Computed values

At the r2SCAN meta-GGA level, tetragonal intermetallic BaCa₁₄La (space group P4/mmm) shows a largest spin moment within a sphere of 0.83 μB.
According to r2SCAN meta-GGA, Mg14FeSb (space group P-6m2) has a sizes of spin moments (with spin-orbit coupling, Fe) of 3.13 μB and a net spin moment (with spin-orbit coupling) of 2.64 μB per formula unit.
According to r2SCAN+rVV10, tetragonal rubidium neodymium selenide (RbNdSe₄) (space group P4/nbm) has a nearest neighbours (Se–Se) of 2.40 Å, a nearest neighbours (Nd–Se) of 3.06 Å and a nearest neighbours (Rb–Se) of 3.53 Å.
According to r2SCAN+rVV10, triclinic C₁₂H₁₀Eu₂O₁₆ (space group P-1) has a shear modulus of 20.7 GPa, a Young's modulus of 53.8 GPa, a Poisson ratio of 0.30, a density of 2.95 g/cm³, a hydrostatic bulk modulus of 35.9 GPa and a universal anisotropy index of 4.1.
According to r2SCAN meta-GGA, monoclinic yttrium nickel sulfide (Y₆NiS₅) (space group C2/m) has a volume of 21 Å³ per atom.
According to r2SCAN+rVV10, monoclinic thallium plutonium zirconium telluride (Tl₃Pu₂ZrTe₆) (space group C2/m) has an energy of formation of -1.0 eV per atom.
At the r2SCAN+rVV10 level, monoclinic rubidium actinium neptunium telluride (Rb₃AcNp₂Te₆) (space group C2/m) shows an electron density of states mass of 0.84 m_e, an effective density of conduction states at 300 K of 1.9e+19 per cm³, a distance to the next conduction band of its spin of 0.08 eV, a distance to the conduction bottom of the other spin of 0.30 eV, a hole mass of 0.92 m_e and a hole density of states mass of 0.68 m_e.
According to r2SCAN meta-GGA, orthorhombic intermetallic Y₄PtCu₃ (space group Pmm2) (remark: metallic, and in good metals electrons carry most of the heat) has a bulk over shear modulus of 3.44, a longitudinal sound speed of 3.94 km/s, a transverse sound speed of 1.80 km/s, a mean sound speed of 2.03 km/s, a Debye temperature of 217 K and a minimum lattice thermal conductivity of 0.54 W/(m K).